Computed values

Formula & Functional & Result \\
\hline
O$_2$ on an adsorbate-free rhodium monolayer supported on the niobium (110) surface & PET-MAD (a learned potential) & O$_2$ dissociation barrier height 0.00 eV; reaction energy for dissociative O$_2$ adsorption -6.23 eV \\
O/Y(0001) at -3% strain & PET-MAD (a learned potential) & adsorption energy of atomic oxygen at 1/4 monolayer coverage -7.23 eV; energy of adsorption of additional oxygen from 1/4 up to 1/2 monolayer coverage -7.09 eV; O adsorption energy (θ = 1/2 → 1 ML) -7.34 eV; ν$_⊥$(O) at 1/4 ML 367 1/cm \\
Cu Σ27(115) GB with vacancies at both the open site and the compressed site & PET-MAD (a learned potential) & segregation energy per defect -1.18 eV; grain boundary energy per unit area 0.781 J/m^2; excess volume per unit grain boundary area 0.169 angstrom \\
elimination of CH$_2$O from (H$_3$C)$_2$(H$_3$SiO)Si-OCH$_2$F & MP2 (Psi4) & activation energy 1.568 eV; energy of products relative to reactants 0.001 eV \\
Sn_Si in the film at the a-Ni$_{0.50}$Si$_{0.50}$/Si interface (sample 2, site 7, neighbors: 6 Ni, 2 Si) & PET-MAD (a learned potential, unrelaxed) & dopant segregation energy referenced to the bulk 1.41 eV \\
As jump between two O neighbors of Si⁴⁺ at a thick, +4.0%-strained (001) Si/SiO$_2$ interface (structure F, around site 5, Si-O-Si = 127° and 133°) & PET-MAD (a learned potential) & formation energy with respect to the atom in crystalline silicon 3.96 eV; total-energy change for the migration step 0.368 eV \\
B hopping along O-Si⁴⁺-O in amorphous SiO2, model B (around 6: Si-O-Si 120° and 153°) at +8.0% strain & PET-MAD (a learned potential) & total-energy change for the migration step 0.811 eV; hopping barrier 1.92 eV \\
Cu Σ5(310) grain boundary with substitutional S at the tight site & LDA (SIESTA, unrelaxed, minimal basis) & specific resistance 0.75 fΩ m² \\
Σ11(113) grain boundary in copper, modeled in a 3-fold cell with carbon both occupying interstice 1 and replacing the host atom at the large-volume site & LDA (SIESTA, on a learned potential's structure, single-ζ) & specific resistance 0.6108 fΩ m² \\
O$_2$/Os(0001) system at 3/4 ML O precoverage and -2.1% applied strain & the mean of r2SCAN and BEEF-vdW & O$_2$ dissociation barrier height 0.89 eV; reaction energy for dissociative O$_2$ adsorption -1.91 eV; surface work function (WF) before interaction with the incident O$_2$ 6.22 eV \\
Ga substituting for Si in plane 4 (site 1, 4 Si neighbors) at the a-Zr$_{0.50}$Si$_{0.50}$/Si interface, sample 1 & a tunnelling model on r2SCAN (VASP, relaxed) & common logarithm of the specific contact resistance ρ$_c$ in Ω·cm² -9.40 \\
O hopping along O-Si⁴⁺-CH2(for O) at a Si(001)/SiO2 interface, model B (around 9: Si-O-Si 137° and 151°) & PET-MAD (a learned potential) & total-energy change for the migration step -3.71 eV; hopping barrier 0.712 eV \\
SnCl$_2$ + H$_3$Si–SiH$_3$ insertion reaction & CCSD(T) at the basis limit & ΔE‡ for insertion 150.75 kJ/mol; reaction energy ΔE -26.81 kJ/mol; singlet-triplet energy gap ΔE$_{ST}$ of the attacker 276.66 kJ/mol \\
a Σ5(310) grain boundary in Mo with C in hole 2 and C for its roomy atom, in a 2-fold cell & r2SCAN (our DFT code, on a learned potential's structure, coarse mesh) & segregation energy per defect -0.328 eV \\
S migration along Si³⁺-O-Si⁴⁺ at the Si(001)/SiO$_2$ interface (model A, across site 1, Si-O-Si angle 118°) & PET-MAD (a learned potential) & total-energy change for the migration step 0.0977 eV; hopping barrier 1.04 eV \\
B for Si in plane 4 (site 1, with 4 Si as neighbours) at a contact of amorphous Co0.50Si0.50 on Si, sample 3 & PET-MAD (a learned potential, unrelaxed) & dopant segregation energy referenced to the bulk -0.00128 eV \\